PET-OMat-S (machine-learned potential) predicts that S8TaW (P422) has a bulk modulus of 64 GPa.
r2SCAN gives Hg5Se2Te3 (R3m) (+1% biaxial strain in the (001) plane) an energy relative to the unstrained cell of 1.585 meV/atom and a mean in-plane stress, positive in tension of 0.750 GPa.
PET-OMAD-S (machine-learned potential) gives Al3Ga4P7 (R3m) (R3m order with 14% unlike pairs) a volume of 20.3 Å³/atom.
PET-OMAD-S (machine-learned potential) gives InScN2 (P-4m2) a bulk modulus of 136 GPa.